First-principles data

CsLi2TaS4 [I-42m]
functional: GGA-PBEsol
hole eff. mass (directional harmonic avg.): 1.149 m0
Hill-averaged shear modulus GH: 9.62 GPa
Hill-averaged Young's modulus: 25.73 GPa
stiffness matrix element C11: 44.18 GPa
stiffness matrix element C12: 28.12 GPa
stiffness matrix element C13: 14.62 GPa